We ran DFT (r2SCAN) on a Zn atom (bonded to 4 O; 2.49 Å from the defect) at an O vacancy holding two H (charge +2; as one H on metal and a hydroxyl; the missing O was bonded to 1 Ga and 2 Zn; nearest metals Ga at 2.1 Å, Zn at 2.2 Å, Zn at 2.5 Å, Zn at 3.3 Å and Ga at 3.9 Å) in amorphous InGaZnO4 of low density (5.53 g/cm³) (remark: such values missed their lab check; a learned potential made the glass) and found that its quadrupole coupling C_Q of ⁶⁷Zn is -25.7 MHz and its field-gradient asymmetry η is 0.44.